CuPt-ordered AlGaAs2, tellurium substitutional on arsenic (next to 1 Al and 3 Ga), substitution level 1/14
functional: r2SCAN
remark: doubtful: it includes the strain energy of another functional's geometry
substitutional energy: 1.36 eV

Ru2SrAs2 [I4/mmm]
functional: PBE
average DOS within approximately ±0.2 eV of the Fermi level: 0.338 states/eV per atom

GeSi3C3Sn [P3m1]
functional: PBEsol
average DOS within approximately ±0.4 eV of the Fermi level: 0.161 states/eV per atom

NbHfCN [R3m], (11-20) facet, 6.4 Å thick
functional: PBE
mean nearest-neighbour (NN) spacing: 2.119 Å
separation of the film's two opposite outermost atomic planes: 4.790 Å
minimum nearest-neighbour distance: 2.076 Å